Simulation summary

Hf-doped Rh(110) (one substitutional Hf in the topmost layer) / rev-vdW-DF2 / vertical position of Hf above the clean surface's outermost atoms: 0.12 Å / Δr(Hf) relative to the lattice site: 0.12 Å / r(Hf–nearest Rh): 2.66 Å / atoms-in-molecules (AIM) charge of hafnium: 1.44 e / largest shift in a host atom's position: 0.04 Å
bare (110) face of tungsten, inhibitor layer of thiophene (bound by thiophene → C4H4S*), surface cell area 1.48 nm² / rev-vdW-DF2//r²SCAN+rVV10 (remark: r2SCAN+rVV10 missed its lab check on layers' densities and losses) / saturation coverage θ_sat (filled until no sites remain or further molecules gain over 2.0 eV less than the first): 2.7 molecules per nm²
Al on Zr's site in a stack of orthorhombic Hf0.5Zr0.5O2 between W(001) electrodes with 6.0 more O per nm², defect density 7.5×10¹³ cm⁻², site with O coordination number 7 in orthorhombic-phase Hf0.5Zr0.5O2, 8.1 Å from the outer plane of the electrode at interface 1 / HSE06 (remark: one site in one model; a hybrid's energy for a metal is a doubtful reference; not checked against measurements) / formation enthalpy at the electrode's Fermi energy, relative to fcc Al and hcp Zr metals: 2.32 eV
shorted metal-insulator-metal capacitor with NiAl(110) electrodes and a wurtzite GaN(0001) dielectric, ferroelectric thickness 8 cation layers, mismatch strain applied to CsCl-type NiAl, abrupt junctions, one domain, layer 1 next to the electrode that P points away from / r²SCAN+rVV10 (remark: not checked against measurements) / out-of-plane component of the cation–anion relative polar displacement for cation layer 7: 0.65 Å / out-of-plane component of the cation–anion relative polar displacement for cation layer 8: 0.70 Å
Rh2Si-terminated MnP-type RhSi(101) / 7.7 O atoms per nm² / Rh2Si-terminated MnP-type RhSi(101) junction, sequence given from the bottom, parallel close-packed rows, twinned leads / r2SCAN (remark: an idealized interface; a lower structure may exist) / electrons lost per unit area by the O (Bader analysis, negative if gained): -12.8 e/nm²
the aqueous cleavage of the Si-N bond of Si(SiH3)(NH2)2-NHSiH3 (a cluster model of silicon-rich nitride) by H3PO4, 3 further explicit waters, etchant at 1 mol/L, associative path / LC-ωPBE-D3(BJ)/SMD//B3LYP-D4 (remark: this method missed its lab check) / ΔGRC relative to isolated reactants (T = 25 °C): -8.8 kJ/mol / Gibbs free energy of the first intermediate (adduct) relative to the separated reactants at 25 °C: -67.2 kJ/mol / relative Gibbs energy of TS2 (2 H transfers, 25 °C, separated reactants = 0): -29.7 kJ/mol / Gibbs free energy of the second intermediate (adduct) relative to the separated reactants at 25 °C: -41.1 kJ/mol / Gibbs energy ΔG of transition state 3 (involving 3 hydrogen transfers) at 25 °C referenced to the reactants at infinite separation: -5.8 kJ/mol / Gibbs free energy of the third intermediate (adduct) relative to the separated reactants at 25 °C: -45.4 kJ/mol
amorphous SiO2 surface with 4.1 OH groups per nm², band of the antisymmetric C-H stretch of CH3 bonded to N (the lower in wavenumber of 2 such; 3 modes per cell) at the reacting site before the step O-H* + O-Hf(NEtMe)3* → (O)2Hf(NEtMe)2* + HNEtMe (earlier: Hf(NEtMe)4 binds at O-H and loses NEtMe as HNEtMe), 1.5 nm² surface cell / PBEsol (remark: not checked against measurements; one small patch, and a learned potential made the glass) / surface-normal component of the infrared intensity per cell: 10 km/mol
diamond cubic Si (space group Fd-3m), Mo on Si's site, in its lowest form at each charge / r2SCAN (remark: one charge would lose its carrier to a band) / acceptor level (0/−) above Ev: 0.81 eV / pressure coefficient of the (0/-1) charge transition level with respect to the valence band edge: -13 meV/GPa / pressure coefficient of EC − ε(0/-1): -5 meV/GPa; vs observed: Si (Fd-3m): defect level above the valence band 0.3 eV (for Mo, acceptor)